{"compound": "intermetallic Zr4Rh3Au", "space_group": "No. 44", "method": "r2SCAN", "zirconium 4d density of states at the Fermi energy per eV per zirconium atom": 1.06, "rhodium 4d density of states at the Fermi energy per eV per rhodium atom": 0.30, "gold 5d density of states at the Fermi energy per eV per gold atom": 0.078}
{"compound": "intermetallic W5Ir6Pt", "space_group": "No. 71", "method": "r2SCAN", "average volume of tungsten atoms by Bader partitioning [Å3]": 12.9, "average volume of iridium atoms by Bader partitioning [Å3]": 16.3, "average volume of platinum atoms by Bader partitioning [Å3]": 16.1}
{"compound": "magnesium iron oxide (Mg4FeO5)", "space_group": "No. 2", "method": "r2SCAN+U", "average volume per atom [Å^3/atom]": 9.5}
{"compound": "intermetallic Zr6Ga2Al", "space_group": "No. 189", "method": "r2SCAN", "Al 3p PDOS per atom integrated over occupied states": 2.4, "occupied Al 3p band center relative to the Fermi level [eV]": -1.69}
{"compound": "intermetallic LaY2In2", "space_group": "No. 63", "method": "r2SCAN", "unscreened free-carrier plasma energy ħω_p [eV]": 2.43, "smallest eigenvalue of the unscreened plasma frequency tensor [eV]": 1.27, "lowest plasmon energy [eV]": 11.82, "plasmonic figure of merit −ε′/ε″ at 633 nm": 0.22, "solar absorptance αs (opaque) [%]": 40, "visible transmittance T_vis at a film thickness of 10 nm [%]": 22}
{"compound": "MgZnTe2O6", "space_group": "No. 15", "method": "HSE06", "calculated minimum direct band gap [eV]": 4.05, "calculated band gap in the presence of spin-orbit coupling [eV]": 4.03, "calculated lowest direct energy gap with spin–orbit effects [eV]": 4.03}
{"compound": "Sn3Co3Li4Sb2O16", "space_group": "No. 8", "method": "r2SCAN+U", "nearest-neighbour Li–O distance [Å]": 1.80, "nearest-neighbour Sb–O distance [Å]": 1.93, "nearest-neighbour Sn–O distance [Å]": 1.97, "nearest-neighbour Co–O distance [Å]": 2.00}
{"compound": "cesium sodium platinum bromide (CsNaPtBr6)", "space_group": "No. 149", "method": "r2SCAN+rVV10", "magnitude of the Na quadrupole coupling constant [MHz]": 1.12, "highest nuclear quadrupole resonance frequency of sodium [MHz]": 0.560, "EFG Vzz (Br) [×10²¹ V/m²]": 58.2, "asymmetry parameter of the electric field gradient at Br": 0.12, "magnitude of the Br quadrupole coupling constant [MHz]": 434, "highest nuclear quadrupole resonance frequency of bromine [MHz]": 218}
{"compound": "iron beryllium silicide (FeBeSi)", "space_group": "No. 107", "method": "r2SCAN shifted to the HSE06 gap", "ordinary refractive index at 589 nm": 4.57, "RI at 589 nm (along c)": 4.68}
{"compound": "LiMoO6As", "space_group": "No. 4", "method": "r2SCAN", "E_f [eV per atom]": -1.85}
{"compound": "lead aluminum ruthenium oxide (PbAlRuO6)", "space_group": "No. 163", "method": "r2SCAN", "effective mass of conduction electrons within the a–b plane [m_0]": 1.8, "effective mass of electrons along the crystallographic c axis [m_0]": 3.5}
{"compound": "intermetallic Zr4VGa3", "space_group": "No. 140", "method": "r2SCAN", "magnetic moment [μB per atom]": 0.24}
{"compound": "potassium barium chromium sulfide (KBaCrS4)", "space_group": "No. 11", "method": "r2SCAN+rVV10", "E_f [eV per atom]": -1.36}
{"compound": "rubidium zinc tin telluride (Rb2ZnSnTe4)", "space_group": "No. 121", "method": "r2SCAN+rVV10", "E_f [eV per atom]": -0.78}
{"compound": "intermetallic Ti2Nb2In", "space_group": "No. 12", "method": "r2SCAN", "ε2^inter(3 eV)": 18, "ε2^inter(5 eV)": 11}
{"compound": "Rb4SiO4", "space_group": "No. 2", "method": "r2SCAN", "average volume per atom [Å^3/atom]": 20.0}